Co2 Cu1 Pt1 Si6 Ti2 (space group Pm) (cell parameters taken from Co₂CuPtNi₂Si₆) was studied in PBEsol, where its electronic density of states near the Fermi level (within about 0.4 eV) equals 0.443 states/eV per atom.
Zr2S3Se (space group Fmm2) (at 12 GPa) was studied in HSE06+D3(BJ), where its atomic volume equals 16.4 Å3/atom.
Within HSE06, ordered Ga₀.₆₂₅Al₀.₃₇₅As (space group R3m) (under uniaxial strain of +1% in the [112̄0] direction) is found to have a calculated E_g of 1.57 eV.
Within LDA, Pd2CrTe4 (space group C2/m) (spins up-up-down-down) is found to have a largest atomic spin magnetic moment of 2.209 μ_B and an E − E(FM start) of 16.86 meV per Cr atom.